compound, symmetry, method, result
Pb₂O₃, #167, r²SCAN, average net Bader charge per Pb atom 1.78 e; average net Bader charge per O atom -1.18 e
PdAu, Pmma, r²SCAN, average net Bader charge per Pd atom 0.09 e; average net Bader charge per Au atom -0.09 e